- V-Ni-Pd compound V$_2$Ni$_3$Pd$_3$ in Pmmn, 2 + 2 superlattice: DFT (r2SCAN) mean distance from Pd to its 12 nearest neighbours 2.681 Å
- Ni3Pd3Sn2 in Pmm2, 1 + 1 superlattice: DFT (r2SCAN) mean distance from Pd to its 12 nearest neighbours 2.743 Å